DFT results

At the r2SCAN+rVV10 level, Ag2 K1 S4 Sb1 (No. 23) shows a formation enthalpy of -0.48 eV per atom.

At the DFT (LDA) level, Ge3 Th7 (No. 186) shows a formation enthalpy of -0.41 eV per atom.

According to DFT-r2SCAN, double perovskite Sr2YSbO6 has a density ρ of 5.69 g/cc, a decomposition energy ΔEd (compound minus competing phases) of -72 meV per atom and a cohesive energy of 5.67 eV per atom.

Experiment gives As1 Co2 (phase not stated) a density of 8.28 g/cm³. At the DFT-r2SCAN level, As1 Co2 (No. 38) shows a density ρ of 8.81 g/cc, a decomposition energy ΔEd (compound minus competing phases) of 139 meV per atom, a cohesive energy of 4.11 eV per atom and a density of states at the Fermi energy of 0.60 per eV per atom.

According to DFT-r2SCAN, Cs3 Er2 F9 (No. 160) (remark: 4f moments left out) has a net magnetization of 0.00 Bohr magnetons per atom.

According to DFT-HSE06, As1 Ca1 Na1 (No. 62) has a computed direct band gap of 1.85 eV.

At the r2SCAN+U level, Fe1 O6 Pb2 Ta1 (No. 38) shows a density ρ of 9.51 g/cc and a decomposition energy ΔEd (compound minus competing phases) of 22 meV per atom.

At the r2SCAN+rVV10 level, KLiCdS2 (R3m) shows a net magnetization of 0.00 Bohr magnetons per atom.